DFT results

## Ga2O3 (C2/m, #12), β-gallia-type structure, axes b < c < a, β = 104°, in shear on (100) along [001], other stresses relaxed
r²SCAN results
ρv² of the slowest elastic wave under 21% shear strain: 14.8 GPa